Simulation summary

Compound	Space group	System	Theory	Remark	Result
anatase TiO$_{2}$ (001) (bulk I41/amd, free-standing slab, 2 cation layers)	-	bare	r2SCAN+rVV10	not checked against measurements	mean metal–ligand bond distance ⟨d⟩ in metal layer 1 numbered from the surface and averaged over the two faces 1.868 Å
Si$_{4}$O$_{5}$N$_{2}$/Si(001) interface with a nearby nitrogen vacancy	-	4.1 Å into the amorphous Si4O5N2 from interface 1, at a site bonded to 3 Si	TASK	one site in one model; a metastable level in HSE06; the defect moves or rebonds away from this site; includes a wider rearrangement of the stack; the same calculation in HSE06 missed its lab check	thermodynamic transition level ε(+1/0) relative to the Si valence band maximum 0.54 eV
first transition state in the aqueous cleavage of the Si-N bond of Si(OSiH3)2(OH)-NHSiH3 (a cluster model of silicon oxynitride) by OH⁻	-	3 further explicit waters, etchant at 1 mol/L, associative path; at this point: Si-O forms and H transfer	ωB97M-V/SMD//B3LYP-D4	-	Si–N(leaving group) Wiberg bond index 0.77; partial charge on the central Si from IAO population analysis 1.85 e; leaving-nitrogen IAO charge -1.19 e; Wiberg bond index (WBI) for the incipient Si–O bond 0.15
cobalt monosilicide	P2$_{1}$3	$\mathrm{Hf_{Co}}$	PBEsol + defect scattering theory	not checked against measurements; only the initial slope, as a whole at.% may add far less; may not be converged with the cell's size	specific residual resistivity (dilute limit) 2770 μΩ cm per at.%
α-quartz silicon(IV) oxide	P3$_{2}$21	$\mathrm{Ir_{i}}$, charge +1, spin 1, about C2 symmetry, nucleus: Si with 4 O at 1.60 to 1.63 Å, 3.4 Å from the atom with the most spin, mean of 2 alike	PBEsol on HSE06 geometries	-	spin-up minus spin-down electron count in the atom's Voronoi cell 0.001 electrons
o-Hf$_{0.5}$Zr$_{0.5}$O$_{2}$ (Pca2₁, polar)	-	(111) film at +3% biaxial strain, one quasi-random Hf16Zr16O64 cell, uniform polarization reversal with the polar and spacer layers swapping roles	r2SCAN+rVV10	this method missed its lab check; another path to the same state is lower; real films switch at far lower fields	intrinsic E$_{c}$ from the steepest slope of the path (forward) 12.0 MV/cm; intrinsic E$_{c}$ from the steepest slope of the path (backward) 11.9 MV/cm
AlMe3 adsorbed on bare Si0.5Ge0.5(100), with buckled dimers (p(2×2))	-	coverage 0.82 per nm², reacted: split into AlC2H6 (on Ge and Si) and CH3 (on Si), 1 Al-C bond opened	r2SCAN+rVV10	this method missed its lab check; one random arrangement of the alloy	reactive adsorption energy (against half a free Al2Me6 molecule) -1.90 eV
amorphous HfO$_{2}$ with 6.7 OH/nm²	-	reaction O-[C3H9Si]* + HfCp(NMe2)3 → O-Hf(C5H5)(NMe2)2* + [C3H9Si]NMe2 (HfCp(NMe2)3 = (cyclopentadienyl)tris(dimethylamido)hafnium) at a full inhibitor layer of (dimethylamino)trimethylsilane (bound by SiMe3(NMe2) + H* → SiC3H9* + C2H7N; 2.5 per nm²), 1.19 nm² cell	rev-vdW-DF2//r2SCAN+rVV10	not checked against measurements; one patch of a glass that a learned potential made; other bonds change too; the separated products may be too high	ΔE, separated reactants → separated products -0.04 eV